Calculated properties

We ran r2SCAN on takedaite (Ca3(BO3)2) (temperature: 60) and found that its lattice thermal conductivity along [001] at 60 K obtained by solving the BTE with r2SCAN force constants is 8.39 W m⁻¹ K⁻¹.

We ran r2SCAN on Rb2SiS3 in C2/m (temperature: 60) and found that its lattice thermal conductivity along [001] at 60 K obtained by solving the BTE with r2SCAN force constants is 2.54 W m⁻¹ K⁻¹.